DFT results

| Crystal | Symmetry | Theory | Result |
|---|---|---|---|
| zinc phosphate (Zn3(PO4)2) | P21/c, #14 | r2SCAN | elastic stiffness C44 33.8 GPa; elastic stiffness C55 37.5 GPa; elastic stiffness C66 52.3 GPa; elastic stiffness C15 -3.8 GPa; elastic stiffness C25 -5.7 GPa; elastic stiffness C35 -13.5 GPa |
| Pd2OF3 | Pm, #6 | r2SCAN | elastic stiffness C46 1.7 GPa |
| KGeON | Pca21, #29 | r2SCAN | elastic stiffness C44 26.7 GPa; elastic stiffness C55 61.0 GPa; elastic stiffness C66 18.1 GPa |
| ordered CaAu2Ga1.5Al0.5 | P-4m2, #115 | r2SCAN | elastic stiffness C11 120 GPa; elastic stiffness C12 53.2 GPa; elastic stiffness C13 78.5 GPa; elastic stiffness C33 134 GPa; elastic stiffness C44 28.1 GPa; elastic stiffness C66 20.0 GPa |
| Sc3AsP2 | P-3m1, #164 | r2SCAN | elastic stiffness C11 182 GPa; elastic stiffness C12 50.7 GPa; elastic stiffness C13 63.2 GPa; elastic stiffness C33 170 GPa; elastic stiffness C44 78.4 GPa; elastic stiffness C14 17.1 GPa |
| V6RuPd | Pm-3, #200 | r2SCAN | elastic stiffness C11 420 GPa; elastic stiffness C12 130 GPa; elastic stiffness C44 84.6 GPa |
| Ni2GaSbO6 | R3, #146 | r2SCAN+U | elastic stiffness C11 345 GPa; elastic stiffness C12 152 GPa; elastic stiffness C13 132 GPa; elastic stiffness C33 308 GPa; elastic stiffness C44 93.7 GPa; elastic stiffness C14 8.3 GPa |
| Ba2Ag5Al5 | Amm2 | r2SCAN | elastic stiffness C44 29.5 GPa; elastic stiffness C55 46.9 GPa; elastic stiffness C66 35.8 GPa |
| CaMgIn5 | P4/mmm, #123 | r2SCAN | elastic stiffness C11 66.5 GPa; elastic stiffness C12 15.6 GPa; elastic stiffness C13 35.2 GPa; elastic stiffness C33 60.3 GPa; elastic stiffness C44 21.4 GPa; elastic stiffness C66 10.9 GPa |
| Ag2ZrF6 | P21/c | r2SCAN | elastic stiffness C44 6.2 GPa; elastic stiffness C55 7.3 GPa; elastic stiffness C66 6.1 GPa; elastic stiffness C15 4.9 GPa; elastic stiffness C25 5.3 GPa; elastic stiffness C35 3.8 GPa |
| Nb3V(PO4)6 | P1, #1 | r2SCAN+U | elastic stiffness C24 7.0 GPa; elastic stiffness C25 -3.4 GPa; elastic stiffness C26 -0.7 GPa; elastic stiffness C34 -0.6 GPa; elastic stiffness C35 -1.4 GPa; elastic stiffness C36 0.8 GPa |
| CoUS3 | Pnma, #62 | r2SCAN | elastic stiffness C44 40.8 GPa; elastic stiffness C55 56.0 GPa; elastic stiffness C66 55.6 GPa |
| HfNbGaC | P-3m1 | r2SCAN | elastic stiffness C11 324 GPa; elastic stiffness C12 84.6 GPa; elastic stiffness C13 100 GPa; elastic stiffness C33 286 GPa; elastic stiffness C44 120 GPa; elastic stiffness C14 2.1 GPa |
| FeTa2F12 | P-1 | r2SCAN+U+rVV10 | elastic stiffness C11 38.1 GPa; elastic stiffness C12 11.2 GPa; elastic stiffness C13 13.3 GPa; elastic stiffness C22 53.1 GPa; elastic stiffness C23 19.1 GPa; elastic stiffness C33 37.4 GPa |
| Mn4O3F5 | Imm2, #44 | r2SCAN+U | elastic stiffness C44 17.7 GPa; elastic stiffness C55 59.2 GPa; elastic stiffness C66 21.3 GPa |
| AgSn2Sb3 | Cc | r2SCAN+rVV10 | elastic stiffness C11 74.4 GPa; elastic stiffness C12 34.3 GPa; elastic stiffness C13 30.0 GPa; elastic stiffness C22 76.9 GPa; elastic stiffness C23 31.3 GPa; elastic stiffness C33 80.4 GPa |
| FeSn2F6 | P-1, #2 | r2SCAN+U+rVV10 | elastic stiffness C24 -0.7 GPa; elastic stiffness C25 -1.2 GPa; elastic stiffness C26 -0.1 GPa; elastic stiffness C34 0.5 GPa; elastic stiffness C35 1.1 GPa; elastic stiffness C36 0.4 GPa |
| AlSb2Te2BrCl4 | C2/c, #15 | r2SCAN+rVV10 | elastic stiffness C44 21.5 GPa; elastic stiffness C55 10.7 GPa; elastic stiffness C66 10.0 GPa; elastic stiffness C15 6.8 GPa; elastic stiffness C25 -1.3 GPa; elastic stiffness C35 -2.7 GPa |
| Y3IrO7 | P21/m | r2SCAN | elastic stiffness C11 299 GPa; elastic stiffness C12 113 GPa; elastic stiffness C13 107 GPa; elastic stiffness C22 299 GPa; elastic stiffness C23 88.4 GPa; elastic stiffness C33 240 GPa |
| Ti5CrFe4 | P4/mmm | r2SCAN | elastic stiffness C11 379 GPa; elastic stiffness C12 86.6 GPa; elastic stiffness C13 94.6 GPa; elastic stiffness C33 344 GPa; elastic stiffness C44 88.4 GPa; elastic stiffness C66 82.8 GPa |
| CaHf(BO3)2 | R-3, #148 | r2SCAN | elastic stiffness C11 273 GPa; elastic stiffness C12 85.8 GPa; elastic stiffness C13 81.0 GPa; elastic stiffness C33 141 GPa; elastic stiffness C44 49.4 GPa; elastic stiffness C14 20.6 GPa |
| BiTh2N2 | I4/mmm, #139 | r2SCAN | elastic stiffness C11 154 GPa; elastic stiffness C12 66.1 GPa; elastic stiffness C13 38.9 GPa; elastic stiffness C33 97.3 GPa; elastic stiffness C44 21.5 GPa; elastic stiffness C66 80.2 GPa |
| Ca5Ga2Sb6 | Pbam | r2SCAN+rVV10 | elastic stiffness C44 25.8 GPa; elastic stiffness C55 20.5 GPa; elastic stiffness C66 31.0 GPa |
| CaLa3Rh | Pm-3m | r2SCAN | elastic stiffness C11 52.4 GPa; elastic stiffness C12 29.8 GPa; elastic stiffness C44 11.5 GPa |
| LaOs2B2 | Fddd, #70 | r2SCAN | elastic stiffness C11 274 GPa; elastic stiffness C12 150 GPa; elastic stiffness C13 183 GPa; elastic stiffness C22 347 GPa; elastic stiffness C23 115 GPa; elastic stiffness C33 270 GPa |
| Ca2Nb2O7 | P21 | r2SCAN | elastic stiffness C46 -0.2 GPa |
| BaSrAg | C2/m | r2SCAN | elastic stiffness C44 10.1 GPa; elastic stiffness C55 8.2 GPa; elastic stiffness C66 8.5 GPa; elastic stiffness C15 -0.5 GPa; elastic stiffness C25 1.2 GPa; elastic stiffness C35 4.3 GPa |
| MgMnRu2C | P4/mmm | r2SCAN | elastic stiffness C11 417 GPa; elastic stiffness C12 116 GPa; elastic stiffness C13 82.0 GPa; elastic stiffness C33 302 GPa; elastic stiffness C44 69.5 GPa; elastic stiffness C66 118 GPa |
| FeRh4CuIn2 | P4/mmm, #123 | r2SCAN | elastic stiffness C11 306 GPa; elastic stiffness C12 105 GPa; elastic stiffness C13 158 GPa; elastic stiffness C33 248 GPa; elastic stiffness C44 97.4 GPa; elastic stiffness C66 45.4 GPa |
| Sc5TiIn2 | Amm2, #38 | r2SCAN | elastic stiffness C44 40.6 GPa; elastic stiffness C55 45.2 GPa; elastic stiffness C66 49.0 GPa |
| PtInGe | R-3m, #166 | r2SCAN | elastic stiffness C11 151 GPa; elastic stiffness C12 97.2 GPa; elastic stiffness C13 96.8 GPa; elastic stiffness C33 145 GPa; elastic stiffness C44 22.7 GPa; elastic stiffness C14 -1.7 GPa |
| CrPO4 | Pnma | r2SCAN+U | elastic stiffness C44 106 GPa; elastic stiffness C55 66.9 GPa; elastic stiffness C66 114 GPa |